## B3 aluminum arsenide
PET-OMat-S (machine-learned potential) results
directionally averaged lattice thermal conductivity κ_L at 300 K: 73.33 W/mK
directionally averaged lattice thermal conductivity at 300 K without isotope scattering: 73.33 W/mK
experimental value: thermal conductivity = 0.8 W/(cm K) (300 K)